First-principles data

| formula | symmetry | method | remark | result |
|---|---|---|---|---|
| Ti3Cu4Sn2 | P-62m | r2SCAN | metallic, and in good metals electrons carry most of the heat | bulk over shear modulus 2.19; longitudinal sound speed 5.30 km/s; transverse sound speed 2.82 km/s; mean sound speed 3.15 km/s; Debye temperature 374 K; minimum lattice thermal conductivity 0.96 W/(m K) |
| TiTaBi | P4/nmm, tetragonal | r2SCAN+rVV10 | - | electrons per atom (filled shells, Bi 6p) 3.4; band centre from the Fermi level (filled shells, Bi 6p) -2.66 eV |
| AuScO3 | Cmmm | r2SCAN+SOC | - | valence spin splitting 0.00 meV; valence spin splitting coefficient α 0.00 eV Å; conduction spin splitting 0.00 meV; conduction spin splitting coefficient α 0.00 eV Å |
| Sc₂Rh₂Ga₃Ge | Cm, monoclinic | r2SCAN | - | mean Bader basin volume (Sc) 11.3 Å³; mean Bader basin volume (Rh) 20.8 Å³; mean Bader basin volume (Ga) 16.4 Å³; mean Bader basin volume (Ge) 18.2 Å³ |